[r2SCAN meta-GGA] Cu [Fm-3m], Mg-Cl complex formed by replacing two Cu atoms with one Mg and one Cl, 3.57 Å pair in a 108-site cell, parent sites 3.57 Å apart, 4 host atoms common to both first shells: nearest Cl–Cu separation = 2.61 angstrom, off-centre shift of chlorine relative to its lattice site = 0.03 angstrom